a-SiO2 covered by Pt3Ti was studied in DFT (r2SCAN) (remark: a learned potential made the glass), where its Φm,eff equals 4.64 eV, its separated-electrode WF equals 4.95 eV and its unrelaxed Wad equals 0.419 J/m^2. a-SiO2 covered by PdTc was studied in DFT (r2SCAN) (remark: a learned potential made the glass), where its Φm,eff equals 4.53 eV, its separated-electrode WF equals 4.53 eV and its unrelaxed Wad equals 0.560 J/m^2. a-ZrO2 covered by Ir3Pt was studied in DFT (r2SCAN) (remark: a learned potential made the glass; this method failed a lab check: effective work function on HfO₂), where its Φm,eff equals 4.89 eV. Hf3Fe on amorphous Al2O3 was studied in DFT (r2SCAN) (remark: a learned potential made the glass; this method failed a lab check: effective work function on HfO₂), where its Φm,eff equals 3.64 eV.